Formula, Case, Functional, Remark, Quadrupole coupling C_Q of ¹⁷O [MHz], Field-gradient asymmetry η
amorphous-phase InGaZnO4, "O atom (bonded to 1 In, 1 Ga and 2 Zn; 3.00 Å from the defect) at interstitial H (charge +1; as a hydroxyl; nearest metals Zn at 2.3 Å, Zn at 2.3 Å, Zn at 2.6 Å, Zn at 2.6 Å and In at 2.8 Å)", r²SCAN, such values missed their lab check; a learned potential made the glass, -3.69, 0.44